DFT results

DFT-PBE run on rhombohedral MgSnN₂ in R3m, under an applied pressure of 7.5 GPa finished: ΔV/V = -5.646 %
DFT-PBE run on Pb3Ge2Si in P3m1, at 1 GPa finished: ΔV/V = -2.497 %
DFT-PBEsol run on La2MoN2O2 in P-6m2, at 3 GPa finished: ΔV/V = -1.765 %
DFT-PBE run on NbZrCN in R3m, at 5 GPa finished: ΔV/V = -1.801 %
DFT-PBEsol run on trigonal ordered Hg₀.₅Zn₀.₅S in P3m1, under an applied pressure of 3 GPa finished: ΔV/V = -4.097 %
DFT-r2SCAN run on PbIn2ZrO6 in R32, at 4.5 GPa finished: ΔV/V = -3.102 %
DFT-PBE run on hexagonal ZnIn₂SnO₆ in P6̄m2, under an applied pressure of 4.5 GPa finished: ΔV/V = -3.021 %
DFT-r2SCAN run on hexagonal CeNiSn in P6₃/mmc, under an applied pressure of 1 GPa finished: ΔV/V = -1.202 %
DFT-PBEsol run on rhombohedral GeSb₂Se₂Te₂ in R3̄m, under an applied pressure of 3 GPa finished: ΔV/V = -4.602 %
PBE+D3(BJ) run on trigonal Mo₃ReS₄Se₄ in P3m1, under an applied pressure of 4 GPa finished: ΔV/V = -5.769 %
DFT-r2SCAN run on Cu2In3Sn in Amm2, at 1.5 GPa finished: ΔV/V = -2.430 %
DFT-PBEsol run on stishovite (SiO₂), under an applied pressure of 2 GPa finished: ΔV/V = -0.681 %
DFT-PBEsol run on tetragonal CoRh₄Al₅ in P4/m, under an applied pressure of 10 GPa finished: ΔV/V = -4.254 %
DFT-PBEsol run on tetragonal PbZrO₂Se in P4/mmm, under an applied pressure of 2.5 GPa finished: ΔV/V = -2.280 %
DFT-PBEsol run on hexagonal Ta₂NbN₃ in P6̄2m, under an applied pressure of 8 GPa finished: ΔV/V = -2.310 %
DFT-PBE run on berlinite AlPO₄, under an applied pressure of 5 GPa finished: ΔV/V = -12.00 %
DFT-PBE run on Ba2BiNbO6 in P4/mmm, at 4.5 GPa finished: ΔV/V = -3.484 %
PBE+D3(BJ) run on MoSTe in R3m, at 4 GPa finished: ΔV/V = -5.667 %
PBE+D3(BJ) run on 2H-SnS2 in P-3m1, at 6 GPa finished: ΔV/V = -11.67 %
rev-vdW-DF2 run on hexagonal MoSnS₂Te₂ in P6̄m2, under an applied pressure of 3 GPa finished: ΔV/V = -5.913 %
DFT-PBE run on Co3NiSi4 in R3, at 12 GPa finished: ΔV/V = -4.899 %
DFT-PBE run on wurtzite InP in P63mc, at 0.5 GPa finished: ΔV/V = -0.821 %
DFT-PBEsol run on nitratine (NaNO₃) in R3̄c, under an applied pressure of 6 GPa finished: ΔV/V = -13.68 %
DFT-PBEsol run on Ta2NbVC3 in R3m, at 15 GPa finished: ΔV/V = -4.857 %
DFT-PBEsol run on trigonal ordered In₀.₅Al₀.₂₅Ga₀.₂₅As in P3m1, under an applied pressure of 6 GPa finished: ΔV/V = -7.714 %
DFT-PBE run on rhombohedral ordered In₀.₅Ga₀.₅As₀.₅Sb₀.₅ in R3m, under an applied pressure of 2 GPa finished: ΔV/V = -3.860 %
DFT-PBE run on trigonal PdAu₆AgIn₂ in P3m1, under an applied pressure of 2 GPa finished: ΔV/V = -1.964 %
DFT-r2SCAN run on hexagonal La₂SnN₂S₂ in P6̄m2, under an applied pressure of 1 GPa finished: ΔV/V = -1.077 %
DFT-PBEsol run on tetragonal RuCoSi₂ in P4/mmm, under an applied pressure of 12 GPa finished: ΔV/V = -4.228 %
DFT-PBE run on rhombohedral Pb₅C₃Ge₂ in R3m, under an applied pressure of 2 GPa finished: ΔV/V = -4.361 %
PBE+D3(BJ) run on trigonal ZrWAg₂S₄ in P3m1, under an applied pressure of 1.5 GPa finished: ΔV/V = -1.722 %
DFT-PBEsol run on trigonal Pb₃Si₅C₄ in P3m1, under an applied pressure of 4 GPa finished: ΔV/V = -4.056 %